Computed values

Q: What does PBEsol give for Ga substituting for Si in olivine-type Mn2SiS4 (Pnma) (1 in 4) (remark: not the ground state)?
A: The lattice constant a is 12.48 Å, the b-axis lattice constant is 7.236 Å, the length of lattice vector c is 5.878 Å, the average distance from the impurity site to the 4 nearest atoms is 2.272 Å and the relative change in volume per atom is -0.904 %.

Task: estimate the r²SCAN result for an In_Zn center (site 3 of 3) in CdZn5 (P-6m2) (1/20 substitution).
Answer: lattice constant a 2.914 Å, length of lattice vector c 13.13 Å, average distance from the impurity site to the 12 nearest atoms 2.865 Å and relative change in volume per atom 3.288 %

Task: estimate the PBE+D3(BJ) result for a Se_Te center in MoSTe (P-3m1) (1/8 substitution).
Answer: lattice constant a 3.304 Å, length of lattice vector c 12.91 Å, average distance from the impurity site to the 3 nearest atoms 2.534 Å and relative change in volume per atom -1.101 %

Q: What does PBEsol give for a film with its surfaces parallel to the (101) planes of LaFe2P2 (approximately 7 Å thick, indexed in the unit cell of the ordered structure) (remark: doubtful)?
A: The lattice constant a is 3.785 Å, the b-axis lattice constant is 11.32 Å, the avg. NN distance r_NN is 2.343 Å and the height difference Δz between the highest and lowest atoms is 6.046 Å.

Q: What does r²SCAN give for a Ge_Si center in α-SrSi2 (dopant: Ge, 6.25%)?
A: The lattice constant a is 6.556 Å, the average distance from the impurity site to the 3 nearest atoms is 2.461 Å and the relative change in volume per atom is 0.777 %.

Q: What does PBEsol give for cadmoselite (CdSe)?
A: The lattice constant a is 4.312 Å and the length of lattice vector c is 7.036 Å.
As measured, it has a = 4.298, c = 7.002 Å (wurtzite, 298 K, X-ray diffraction).

Q: What does PBEsol give for FeCoNi2 (Pmmm)?
A: The lattice constant a is 2.418 Å, the b-axis lattice constant is 3.456 Å, the length of lattice vector c is 4.829 Å, the calculated density is 9.554 g/cm^3, the avg. NN distance r_NN is 2.404 Å and the shortest nearest-neighbor distance is 2.394 Å.

Task: estimate the PBEsol result for an ultrathin sheet of ZnBi2Se4.
Answer: lattice constant a 4.015 Å and height difference Δz between the highest and lowest atoms 9.923 Å

Q: What does PBE+D3(BJ) give for Ta2WMoSe8 (Pmm2)?
A: The lattice constant a is 3.352 Å, the b-axis lattice constant is 12.63 Å and the length of lattice vector c is 5.814 Å.

Task: estimate the PBEsol result for Sc2O3 (P-3m1).
Answer: lattice constant a 3.352 Å and length of lattice vector c 5.536 Å

Q: What does LDA give for a Ge_Ga center (site 2 of 5) in ordered GaP0.8As0.2 (Cm) (1/15 substitution)?
A: The lattice constant a is 6.687 Å, the b-axis lattice constant is 3.861 Å, the length of lattice vector c is 15.80 Å, the average distance from the impurity site to the 4 nearest atoms is 2.386 Å and the relative change in volume per atom is 0.435 %.

Q: What does rev-vdW-DF2 give for GeBiSbTe4 (R3m)?
A: The lattice constant a is 4.321 Å and the length of lattice vector c is 41.33 Å.

Q: What does r²SCAN give for a Hf_Y center in AuCu3-type YSn3 (Pm-3m) (dopant: Hf, 12.5%)?
A: The lattice constant a is 4.682 Å, the average distance from the impurity site to the 12 nearest atoms is 3.241 Å and the relative change in volume per atom is -0.940 %.

Task: estimate the PBE+D3(BJ) result for TiSnSe4 (P-3m1).
Answer: lattice constant a 3.683 Å and length of lattice vector c 11.85 Å

Q: What does r²SCAN give for YF3 (Pm-3m)?
A: The lattice constant a is 4.350 Å.

Q: What does PBEsol give for ZnSiO3 (R32)?
A: The lattice constant a is 4.917 Å and the length of lattice vector c is 12.77 Å.

Q: What does PBE give for a Ti_Sc center (site 1 of 2) in Sc4AlInN6 (C2/m) (1/8 substitution)?
A: The lattice constant a is 16.26 Å, the b-axis lattice constant is 3.159 Å, the length of lattice vector c is 5.481 Å, the average distance from the impurity site to the 6 nearest atoms is 2.157 Å and the relative change in volume per atom is -1.758 %.

Q: What does rVV10 give for Ge2Sc2Te5 (P-3m1)?
A: The lattice constant a is 4.235 Å and the length of lattice vector c is 17.25 Å.

Task: estimate the r²SCAN result for PtSe (P4_2/mmc).
Answer: lattice constant a 3.668 Å and length of lattice vector c 6.434 Å

Q: What does r²SCAN give for L12 CoNi3 (Pm-3m)?
A: The lattice constant a is 3.485 Å.

Q: What does PBEsol give for Pb substituting for Al (site 4 of 5) in InAl5N6 (Cm) (1 in 10)?
A: The lattice constant a is 16.85 Å, the b-axis lattice constant is 3.212 Å, the length of lattice vector c is 5.239 Å, the average distance from the impurity site to the 4 nearest atoms is 2.262 Å and the relative change in volume per atom is 5.357 %.

Q: What does PBE give for ordered MgSn0.5Si0.5N2 (I-4)?
A: The lattice constant a is 4.738 Å, the length of lattice vector c is 8.889 Å, the calculated density is 4.184 g/cm^3, the avg. NN distance r_NN is 1.897 Å and the mean Mg–neighbor distance (4 nearest neighbors) is 2.109 Å.

Q: What does PBEsol give for a Cu_Ni center (next to 4 Fe, 2 Ni, 3 Pd and 3 Pt) in Fe3Pt2Pd3Ni4 (P2/m) (dopant: Cu, 12.5%)?
A: The lattice constant a is 5.255 Å, the b-axis lattice constant is 3.680 Å, the length of lattice vector c is 8.271 Å, the average distance from the impurity site to the 12 nearest atoms is 2.620 Å and the relative change in volume per atom is 0.227 %.

Q: What does PBEsol give for a Cd_In center (11-fold site) in Ag3In4 (Amm2) (dopant: Cd, 6.25%)?
A: The lattice constant a is 3.379 Å, the b-axis lattice constant is 4.688 Å, the length of lattice vector c is 18.49 Å, the average distance from the impurity site to the 11 nearest atoms is 3.057 Å and the relative change in volume per atom is -0.614 %.

Q: What does r²SCAN give for an In_Cd center in SnCdSe2 (P4/mmm) (1/8 substitution)?
A: The lattice constant a is 4.148 Å, the length of lattice vector c is 5.861 Å, the average distance from the impurity site to the 6 nearest atoms is 3.049 Å and the relative change in volume per atom is 0.720 %.

Q: What does PBE+D3(BJ) give for As substituting for Se in NbMoS3Se (P3m1) (1 in 4)?
A: The lattice constant a is 3.223 Å, the length of lattice vector c is 12.27 Å, the average distance from the impurity site to the 3 nearest atoms is 2.706 Å and the relative change in volume per atom is -0.771 %.

Task: estimate the PBEsol result for a Ta_Ti center in SrTiO3 (P4/mmm) (doped at 1 in 8, biaxially strained by -0.75% in the (001) plane).
Answer: lattice constant a 3.867 Å, length of lattice vector c 3.943 Å, average distance from the impurity site to the 6 nearest atoms 1.961 Å and relative change in volume per atom 0.740 %

Q: What does PBEsol give for ordered In0.5Ga0.5Te (R-3m)?
A: The lattice constant a is 4.262 Å and the length of lattice vector c is 20.48 Å.

Q: What does PBEsol give for a Zn_Al center (site 1 of 3) in ordered In0.25Al0.75N (P3m1) (1/12 substitution)?
A: The lattice constant a is 3.208 Å, the length of lattice vector c is 10.54 Å, the average distance from the impurity site to the 4 nearest atoms is 2.011 Å and the relative change in volume per atom is 0.816 %.

Q: What does r²SCAN give for Lu4S5O (C2)?
A: The lattice constant a is 11.42 Å, the b-axis lattice constant is 6.462 Å, the length of lattice vector c is 6.793 Å and the lattice angle β of the conventional cell is 120.3 deg.

Q: What does r²SCAN+D3(BJ) give for a vanadium dopant on a W site (site 3 of 4) in ordered WS1.25Se0.75 (Pm) (dopant: V, 25%)?
A: The lattice constant a is 5.580 Å, the b-axis lattice constant is 3.218 Å, the length of lattice vector c is 12.53 Å, the average distance from the impurity site to the 6 nearest atoms is 2.400 Å and the relative change in volume per atom is -1.234 %.

Q: What does r²SCAN give for TaWSi4 (Cmmm)?
A: The lattice constant a is 4.586 Å, the b-axis lattice constant is 7.957 Å and the length of lattice vector c is 4.582 Å.